Calculated properties

C6HfNb2Ti3 (C2/m), chlorine-on-carbon substitution (site 2 of 2), site fraction 1/18
functional: PBEsol
DOS within ~0.4 eV of EF: 0.283 states/eV per atom

Mo2Se5TeV (Cm)
functional: rev-vdW-DF2
DOS within ~0.4 eV of EF: 0.417 states/eV per atom
electron spin polarization in an energy window around EF: -7.11 %
largest local magnetic moment (spin contribution): 0.415 μB